Computed values

When one impact of a neutral 30 eV Ar atom on (0001) face of graphite (incident along the normal, aimed at a point 0.1 Å from the highest C atom, on a line that passes 0.10 Å from C at the top and 1.36 Å from C at the top, slab at 0 K) is calculated with r2SCAN molecular dynamics (remark: one trajectory, not a mean), the final kinetic energy of the remaining atoms after 170 fs is 11.07 eV, the final potential energy gain after 170 fs is 8.70 eV and the energy transferred to the surrounding solid, modelled by damping, over the full 170 fs trajectory is 4.45 eV. When one impact of a neutral 25 eV H atom on rearranged form of amorphous SiO2 with F (incident along the normal, aimed at a point 0.1 Å from the highest Si atom, on a line that passes 0.89 Å from F 0.8 Å above the top and 0.10 Å from Si 0.4 Å below the top, slab at 0 K) is calculated with r2SCAN molecular dynamics (remark: one trajectory, not a mean; a learned potential made the glass), the final kinetic energy of the remaining atoms after 71 fs is 0.76 eV, the final potential energy gain after 71 fs is 1.45 eV and the energy transferred to the surrounding solid, modelled by damping, over the full 71 fs trajectory is 0.01 eV. We ran r2SCAN molecular dynamics on one impact of a neutral 8 eV He atom on pristine W(100) (incident along the normal, on a line that passes 1.45 Å from W at the top and 1.70 Å from W at the top, slab at 0 K) (remark: one trajectory, not a mean) and found that its final kinetic energy of the remaining atoms after 118 fs is 0.28 eV, its final potential energy gain after 118 fs is 0.36 eV and its energy transferred to the surrounding solid, modelled by damping, over the full 118 fs trajectory is 0.03 eV. We ran r2SCAN molecular dynamics on one impact of a neutral 12 eV H atom on pristine Si(100) in the p(2×2) asymmetric-dimer structure (incident along the normal, aimed at a point 0.1 Å from the middle of the widest gap between the top atoms, on a line that passes 2.00 Å from Si 1.4 Å below the top and 0.10 Å from Si 2.7 Å below the top, slab at 0 K) (remark: one trajectory, not a mean) and found that its final kinetic energy of the remaining atoms after 81 fs is 0.92 eV, its final potential energy gain after 81 fs is 0.85 eV and its energy transferred to the surrounding solid, modelled by damping, over the full 81 fs trajectory is 0.01 eV. When one impact of a neutral 5 eV F atom on bare (-111)-oriented monoclinic HfO2 surface (incident along the normal, aimed at a point 0.1 Å from the highest Hf atom, on a line that passes 1.69 Å from O at the top and 0.10 Å from Hf 0.9 Å below the top, slab at 0 K) is calculated with r2SCAN molecular dynamics (remark: the total energy wasn't well conserved; one trajectory, not a mean), the final kinetic energy of the remaining atoms after 142 fs is 1.63 eV, the final potential energy gain after 142 fs is 1.89 eV and the energy transferred to the surrounding solid, modelled by damping, over the full 142 fs trajectory is 0.12 eV. When one impact of a neutral 6.8 eV Xe atom on pristine Pt(111) (45° off-normal incidence, aimed along a line 0.94 Å from one top-layer Pt atom and 1.90 Å from another, substrate temperature 0 K) is calculated with r2SCAN molecular dynamics (remark: one trajectory, not a mean), the final kinetic energy of the remaining atoms after 411 fs is 0.89 eV, the final potential energy gain after 411 fs is 0.99 eV and the energy transferred to the surrounding solid, modelled by damping, over the full 411 fs trajectory is 0.77 eV. We ran r2SCAN molecular dynamics on one impact of a neutral 25 eV F atom on bare Mo(110) (incident along the normal, aimed at a point 0.1 Å from the highest Mo atom, on a line that passes 0.10 Å from Mo at the top and 1.47 Å from Mo 2.1 Å below the top, slab at 0 K) (remark: one trajectory, not a mean) and found that its final kinetic energy of the remaining atoms after 294 fs is 4.04 eV, its final potential energy gain after 294 fs is 6.29 eV and its energy transferred to the surrounding solid, modelled by damping, over the full 294 fs trajectory is 3.16 eV. We ran r2SCAN molecular dynamics on one impact of a neutral 50 eV Ar atom on clean Si0.5Ge0.5(100)-p(2×2) surface with buckled dimers (incident at 75° from the normal, on a line that passes 1.98 Å from Ge at the top and 1.95 Å from Si 0.9 Å below the top, slab at 0 K) (remark: the error in the total energy is over a tenth of the energy lost; one trajectory, not a mean) and found that its final kinetic energy of the remaining atoms after 180 fs is 0.51 eV, its final potential energy gain after 180 fs is 0.99 eV and its energy transferred to the surrounding solid, modelled by damping, over the full 180 fs trajectory is 0.14 eV. We ran r2SCAN molecular dynamics on one impact of a neutral 15 eV Ar atom on rearranged form of amorphous Si3N4 with NH2 and NH (incident along the normal, aimed at a point 0.1 Å from the highest Si atom, on a line that passes 0.60 Å from H 0.7 Å above the top and 0.66 Å from N at the top, slab at 0 K) (remark: the total energy wasn't well conserved; one trajectory, not a mean; a learned potential made the glass) and found that its final kinetic energy of the remaining atoms after 252 fs is 4.02 eV, its final potential energy gain after 252 fs is 4.84 eV and its energy transferred to the surrounding solid, modelled by damping, over the full 252 fs trajectory is 3.63 eV. We ran r2SCAN molecular dynamics on one impact of a neutral 15 eV Ar atom on pristine Cu(111) (arriving at 90° to the surface plane, directed at a point 0.1 Å from the highest copper atom, line of approach 0.10 Å from top Cu and 1.36 Å from Cu 2.1 Å down from the top, target at 0 K) (remark: one trajectory, not a mean) and found that its final kinetic energy of the remaining atoms after 193 fs is 5.34 eV, its final potential energy gain after 193 fs is 4.51 eV and its energy transferred to the surrounding solid, modelled by damping, over the full 193 fs trajectory is 2.50 eV.